Q: What does rev-vdW-DF2 give for (CH3)2NNH2 on the Hf/N-terminated (100) surface of HfN (remark: the program warned about an electronic state)?
A: The nearest-neighbour N_ads–Hf_surf distance is 2.54 angstrom, the longest intra-adsorbate C-N bond length is 1.48 angstrom and the intra-adsorbate N–N bond length is 1.47 angstrom.